Calculated properties

Mg3Y4Co2 (P2/m) (+0.75% uniaxial strain along [100]) was studied in LDA, where its density of electronic states g(E) within roughly 0.2 eV on either side of the Fermi level equals 0.866 states/eV per atom.
Sc3Zr3MnSb2 (#189) (at 1 GPa) was studied in r²SCAN, where its density of electronic states g(E) within roughly 0.2 eV on either side of the Fermi level equals 0.864 states/eV per atom, its spin polarization near the Fermi level equals 29.64 % and its largest local magnetic moment (spin contribution) equals 2.240 μ_B.
WO2 (#225) was studied in r²SCAN+rVV10 (remark: doubtful), where its density of electronic states g(E) within roughly 0.2 eV on either side of the Fermi level equals 1.539 states/eV per atom.
Within WC, Pt2NiAl3 (P-4m2) (at 4 GPa) is found to have a density of electronic states g(E) within roughly 0.2 eV on either side of the Fermi level of 0.496 states/eV per atom.